Relaxed structures from a DFT study of an O vacancy near the interface of amorphous HfO2 on monolayer MoS2

They can include metastable forms and reference structures, such as a clean host or a free molecule. Learned potentials proposed many of the starting structures, and made any amorphous part.

A reaction's end (H10Hf46Mo16O95S32), relaxed in HSE06+D3(BJ):
199
Lattice="12.6898 0 0 0 10.9897 0 0 0 19.6023" pbc="T T T"
S 4.402 1.513 1.545
S 7.586 1.498 1.531
S 6.003 4.228 1.548
S 1.264 6.981 1.526
S 4.409 7.003 1.545
S 7.599 6.983 1.523
S 10.778 6.96 1.538
S 2.85 9.76 1.531
S 6 9.766 1.549
S 9.181 9.762 1.544
S 12.368 9.752 1.512
S 1.245 1.532 1.584
S 10.781 1.514 1.592
S 2.825 4.237 1.572
S 9.208 4.225 1.575
S 12.367 4.231 1.57
Mo 1.263 8.818 3.039
Mo 7.573 8.812 3.045
Mo 10.793 8.812 3.032
Mo 2.832 0.593 3.083
Mo 5.991 0.596 3.07
Mo 9.16 0.59 3.076
Mo 12.363 0.563 3.088
Mo 1.255 3.338 3.123
Mo 4.416 3.33 3.086
Mo 7.59 3.328 3.07
Mo 10.778 3.341 3.121
Mo 2.841 6.076 3.074
Mo 6.008 6.076 3.057
Mo 9.172 6.071 3.071
Mo 12.373 6.075 3.071
Mo 4.422 8.835 3.064
S 9.184 9.7 4.537
S 1.243 1.48 4.617
S 4.42 1.499 4.612
S 7.572 1.504 4.604
S 10.747 1.474 4.629
S 2.864 4.263 4.631
S 6.014 4.257 4.595
S 9.165 4.253 4.62
S 12.365 4.277 4.635
S 1.272 7.005 4.591
S 4.436 7.003 4.589
S 7.587 7 4.582
S 10.767 6.998 4.574
S 2.834 9.734 4.591
S 6.012 9.744 4.594
S 12.378 9.699 4.561
H 8.991 10.135 6.636
H 11.475 7.463 6.7
H 8.922 3.387 7.073
O 2.508 2.077 7.252
O 12.208 7.551 7.325
O 11.895 10.712 7.284
O 12.013 2.6 7.384
H 6.293 5.436 7.366
O 9.139 10.749 7.367
Hf 10.683 1.213 7.456
O 1.592 4.774 7.618
O 6.718 6.281 7.565
O 3.637 6.607 7.691
O 5.332 3.875 7.83
O 4.305 9.811 7.839
O 8.899 2.85 7.882
O 1.903 9.801 7.964
Hf 3.097 0.539 8.303
O 5.178 1.095 8.281
Hf 1.017 2.87 8.31
Hf 3.588 4.708 8.271
O 11.028 5.061 8.303
Hf 12.654 9.317 8.361
Hf 0.118 5.863 8.522
O 7.564 8.972 8.521
Hf 3.24 8.242 8.612
Hf 6.594 2.595 8.653
Hf 5.983 10.219 8.836
O 1.292 7.54 9.084
Hf 7.21 7.036 9.241
O 7.497 0.66 9.284
O 1.052 1.137 9.292
O 10.403 0.755 9.401
O 9.118 6.452 9.407
O 10.723 8.847 9.414
Hf 9.119 10.058 9.393
Hf 9.633 4.434 9.521
O 2.963 3.204 9.61
O 7.508 4.382 9.584
O 5.3 8.075 9.567
O 0.55 4.271 9.855
O 3.725 5.51 10.193
O 3.153 0.177 10.322
O 0.44 9.728 10.336
O 5.981 2.532 10.544
O 11.085 3.203 10.529
O 12.229 6.556 10.452
O 3.064 8.303 10.749
O 5.777 10.548 10.781
Hf 10.24 7.352 10.919
O 8.479 8.519 10.888
O 8.527 2.619 11.072
O 6.507 6.197 11.086
Hf 1.165 0.523 11.157
Hf 4.641 6.973 11.24
Hf 0.883 7.986 11.163
Hf 10.289 1.582 11.274
O 10.262 5.343 11.329
O 8.896 10.908 11.345
Hf 7.109 1.03 11.423
Hf 3.008 3.961 11.46
Hf 6.904 4.14 11.562
Hf 12.206 4.67 11.56
Hf 4.028 10.168 11.831
O 1.524 5.336 11.995
O 1.823 2.267 12.109
O 11.661 8.29 12.112
O 12.02 0.763 12.159
O 4.939 4.16 12.317
O 5.188 8.566 12.514
O 2.054 10.222 12.482
Hf 8.27 9.265 12.78
O 9.325 7.367 13.048
O 1.553 7.851 13.05
O 4.517 0.574 13.076
O 6.875 2.386 13.108
O 8.26 4.628 13.092
O 3.781 6.445 13.07
O 7.118 10.834 13.184
O 9.819 1.729 13.306
O 12.304 3.511 13.297
O 12.182 6.1 13.553
O 9.928 9.777 13.637
O 2.808 3.988 13.716
Hf 1.799 6.05 13.946
Hf 11.177 0.362 14.073
Hf 1.336 2.565 14.107
Hf 11.126 7.976 14.052
O 6.101 5.92 14.166
Hf 8.513 2.955 14.321
Hf 4.975 7.643 14.308
Hf 5.89 0.875 14.436
Hf 4.673 4.459 14.409
Hf 8.125 6.265 14.443
O 7.204 8.28 14.413
Hf 1.615 9.467 14.363
O 12.311 9.673 14.408
O 1.751 0.547 14.688
O 3.521 8.977 14.884
Hf 11.576 4.705 14.956
O 4.772 2.496 15.13
O 0.916 4.507 15.243
O 10.207 6.226 15.207
O 12.41 1.687 15.295
O 3.478 5.928 15.403
O 0.965 7.45 15.398
O 10.244 3.254 15.539
O 7.517 1.72 15.608
O 7.934 4.526 15.553
O 5.674 10.274 15.673
O 10.153 0.472 15.773
O 10.436 8.568 16.04
O 2.164 2.595 16.16
O 5.255 7.701 16.331
O 5.335 4.549 16.538
O 7.931 6.925 16.506
Hf 7.01 8.781 16.544
O 1.698 9.719 16.577
Hf 1.222 0.757 16.692
Hf 3.967 9.61 16.835
Hf 11.054 1.966 16.967
O 11.864 5.118 16.956
Hf 4.193 2.474 17.076
O 3.31 0.571 17.249
Hf 1.2 4.136 17.238
O 8.113 10.331 17.163
Hf 10.474 6.829 17.263
Hf 1.164 7.823 17.312
Hf 10.192 10.126 17.342
O 12.032 0.063 17.405
Hf 7.279 5.019 17.375
Hf 3.949 6.023 17.407
Hf 7.639 1.425 17.589
O 1.832 5.989 17.734
O 0.157 2.511 17.806
O 3.207 8.001 17.814
O 5.715 1.584 17.918
O 3.227 4.04 17.942
O 12.065 7.712 18.041
O 7.854 3.313 18.062
O 5.672 9.338 18.105
O 9.679 1.155 18.162
O 9.169 5.589 18.306
O 9.499 8.39 18.375
O 5.757 6.014 18.518
H 0.971 -0.001 18.898
H 1.722 0.061 18.92
H 9.424 4.965 19
H 5.845 9.749 18.964
H 9.333 8.319 19.32
H 5.875 6.485 19.351

A reaction's end (H10Hf46Mo16O95S32), relaxed in HSE06+D3(BJ):
199
Lattice="12.6898 0 0 0 10.9897 0 0 0 19.6023" pbc="T T T"
S 1.121 6.781 1.518
S 4.287 6.798 1.544
S 10.642 6.788 1.543
S 2.713 9.555 1.535
S 12.23 9.56 1.537
S 1.11 1.3 1.561
S 4.29 1.301 1.559
S 7.47 1.303 1.573
S 10.64 1.318 1.613
S 2.703 4.018 1.554
S 5.877 4.034 1.554
S 9.072 4.037 1.585
S 12.21 4.021 1.562
S 7.473 6.803 1.553
S 5.878 9.554 1.572
S 9.045 9.576 1.599
Mo 2.703 0.385 3.094
Mo 5.874 0.387 3.106
Mo 9.042 0.398 3.131
Mo 12.235 0.375 3.113
Mo 1.117 3.132 3.1
Mo 4.293 3.128 3.105
Mo 7.463 3.137 3.103
Mo 2.709 5.866 3.064
Mo 5.88 5.879 3.075
Mo 9.052 5.885 3.091
Mo 12.234 5.869 3.072
Mo 1.128 8.619 3.06
Mo 4.289 8.628 3.083
Mo 7.452 8.623 3.096
Mo 10.658 8.623 3.076
Mo 10.646 3.149 3.153
S 1.123 1.291 4.636
S 4.285 1.295 4.639
S 2.715 4.056 4.63
S 5.875 4.062 4.626
S 12.248 4.079 4.649
S 1.138 6.787 4.599
S 4.289 6.788 4.604
S 7.457 6.795 4.62
S 10.649 6.793 4.61
S 2.7 9.529 4.615
S 5.867 9.535 4.639
S 9.055 9.508 4.605
S 12.251 9.51 4.602
S 7.443 1.312 4.654
S 10.641 1.296 4.664
S 9.036 4.073 4.654
H 9.018 10.113 6.674
H 11.32 7.445 6.933
H 9.026 3.394 7.121
O 2.507 2.049 7.222
O 12.079 2.575 7.34
O 11.939 10.678 7.266
O 12.178 7.532 7.359
O 9.189 10.769 7.355
Hf 10.748 1.192 7.521
H 6.319 5.426 7.45
O 1.624 4.776 7.627
O 6.752 6.286 7.558
O 3.66 6.626 7.661
O 5.355 3.894 7.815
O 4.33 9.82 7.81
O 8.974 2.817 7.897
O 1.931 9.802 7.959
Hf 3.122 0.538 8.312
O 5.201 1.102 8.253
Hf 1.058 2.868 8.329
Hf 3.62 4.736 8.302
O 11.049 5.023 8.326
Hf 12.688 9.306 8.406
O 7.595 8.99 8.476
Hf 0.135 5.842 8.566
Hf 3.273 8.251 8.614
Hf 6.623 2.599 8.65
Hf 6.005 10.225 8.831
O 1.316 7.543 9.059
O 7.523 0.675 9.248
Hf 7.244 7.061 9.244
O 1.089 1.134 9.301
O 10.479 0.721 9.426
O 9.145 6.438 9.423
O 10.745 8.851 9.412
Hf 9.135 10.061 9.398
O 5.336 8.104 9.544
O 2.989 3.218 9.603
O 7.536 4.378 9.557
Hf 9.659 4.417 9.585
O 0.579 4.262 9.882
O 3.744 5.54 10.188
O 3.206 0.19 10.321
O 0.484 9.73 10.359
O 5.995 2.542 10.518
O 12.256 6.549 10.458
O 11.136 3.196 10.579
O 3.099 8.313 10.732
O 5.824 10.558 10.77
Hf 10.266 7.355 10.925
O 8.492 8.536 10.851
O 8.579 2.638 11.038
O 6.527 6.217 11.05
Hf 1.225 0.55 11.189
Hf 0.924 7.968 11.176
Hf 10.327 1.571 11.299
Hf 4.665 7.002 11.256
O 8.902 10.93 11.308
Hf 7.127 1.059 11.418
O 10.313 5.35 11.36
Hf 3.012 3.992 11.479
Hf 6.902 4.163 11.546
Hf 12.246 4.663 11.629
Hf 4.079 10.2 11.855
O 1.543 5.387 11.991
O 1.841 2.314 12.124
O 11.697 8.261 12.114
O 12.078 0.773 12.157
O 4.958 4.197 12.295
O 5.24 8.592 12.504
O 2.118 10.255 12.485
Hf 8.308 9.302 12.756
O 4.612 0.649 13.02
O 8.263 4.691 13.024
O 9.342 7.4 12.993
O 1.59 7.887 13.028
O 6.915 2.436 13.052
O 3.814 6.498 13.056
O 7.18 10.879 13.173
O 9.874 1.718 13.297
O 12.383 3.612 13.395
O 10.006 9.834 13.5
O 2.864 4.036 13.713
O 12.265 6.18 13.725
Hf 1.844 6.07 13.987
Hf 11.112 7.978 14.038
Hf 11.265 0.362 14.071
O 6.131 5.958 14.131
Hf 1.382 2.638 14.182
Hf 8.589 3.037 14.245
Hf 5.022 7.674 14.319
Hf 5.956 0.915 14.428
Hf 4.733 4.486 14.422
Hf 8.156 6.305 14.409
O 7.246 8.32 14.392
Hf 1.664 9.472 14.376
O 12.326 9.63 14.488
O 1.798 0.561 14.668
O 3.605 9.075 14.835
O 4.846 2.517 15.151
Hf 11.718 4.815 15.242
O 10.141 6.236 15.174
O 12.484 1.708 15.317
O 10.265 3.337 15.423
O 1.051 4.607 15.353
O 3.595 5.982 15.384
O 1.294 7.55 15.371
O 7.6 1.79 15.533
O 7.943 4.561 15.499
O 5.757 10.332 15.653
O 10.246 0.465 15.76
O 10.112 8.704 15.881
O 2.267 2.591 16.156
O 5.3 7.787 16.353
O 5.421 4.605 16.508
O 7.953 6.972 16.502
Hf 7.102 8.898 16.522
O 1.698 9.707 16.615
Hf 1.348 0.733 16.703
O 12.089 6.302 16.754
Hf 3.969 9.548 16.825
Hf 11.071 2.066 16.881
Hf 4.273 2.424 17.096
O 8.17 10.447 17.145
O 12.084 3.734 17.205
Hf 10.308 7.124 17.151
O 3.409 0.521 17.273
Hf 7.313 5.063 17.323
Hf 0.972 7.729 17.264
Hf 3.977 6.06 17.39
Hf 10.383 10.177 17.352
O 12.156 0.373 17.523
Hf 7.747 1.484 17.499
Hf 1.393 4.017 17.506
O 1.897 5.957 17.752
O 3.148 7.986 17.796
O 11.815 8.563 17.826
O 5.826 1.543 17.942
O 3.467 4.027 18.011
O 7.904 3.38 18.063
O 5.717 9.441 18.109
O 9.735 1.218 18.15
H 1.28 2.088 18.224
O 9.276 5.63 18.206
O 9.27 8.543 18.356
O 5.805 6.072 18.519
H 5.9 10.289 18.527
H 9.647 4.889 18.69
H 5.998 6.762 19.157
H 9.217 8.481 19.311
H 0.962 4.088 19.362
